Simulation summary

rev-vdW-DF2//r²SCAN+rVV10 gives isopropoxodimethylaluminium adsorbed on a full inhibitor layer of (dimethylamino)trimethylsilane (bound by SiMe3(NMe2) → SiC5H14N* + ½ H2; 2.0 per nm²) on bare W(110) (1.48 nm² cell) (remark: not checked against measurements) a molecular adsorption energy (negative if bound) of -0.48 eV.